molybdenum tin telluride (MoSnTe4) (Cmc2_1), cell parameters taken from ZrSnTe4 / hybrid DFT (HSE06) / largest spin moment on one atom: 1.455 μB
Cr2AuSe4 (Fd-3m), spins up-up-down-down / DFT (r2SCAN) / largest spin moment on one atom: 2.810 μB / energy relative to the parallel start: 98.78 meV per Cr atom
NpNi2Ge2 (P4/mmm) / DFT (LDA) / largest spin moment on one atom: 3.385 μB
CrNi3Al2 (Cmmm), spins parallel / DFT (PBEsol) / largest spin moment on one atom: 2.475 μB / density of states within about 0.4 eV of the Fermi level: 0.675 states/eV per atom / spin polarisation near the Fermi level: 6.60 %
manganese niobium oxide (MnNb2O6) (P4_2/mnm), cell parameters taken from CuNb2O6 / DFT (PBEsol) / largest spin moment on one atom: 3.957 μB
sodium holmium oxide (NaHoO2) (R-3m) / DFT (PBEsol) / largest spin moment on one atom: 3.833 μB
Ga2CrTeO8 (Cmmm), +1.2% isotropic strain within the (001) plane / LAK / largest spin moment on one atom: 2.182 μB
IrSi4O10 (P4/ncc), cell parameters taken from CoSi4O10 / r²SCAN+rVV10 / largest spin moment on one atom: 1.457 μB
manganese nickel vanadium oxide (MnNiV2O7) (C2) / hybrid DFT (HSE06) (remark: not the ground state; doubtful: it relaxed to a cell whose proportions differ from the given one's by over 8%) / largest spin moment on one atom: 4.353 μB
infinite-layer YNiO2 (P4/mmm) / hybrid DFT (HSE06) (remark: doubtful) / largest spin moment on one atom: 0.888 μB
lithium cobalt tin sulfide (Li4CoSn2S7) (C2) / DFT (PBEsol) / largest spin moment on one atom: 2.123 μB
lithium uranium oxide (Li3UO4) (Pmmm) / DFT (PBEsol) / largest spin moment on one atom: 0.803 μB / energy relative to the I4/mmm order: 178.4 meV/atom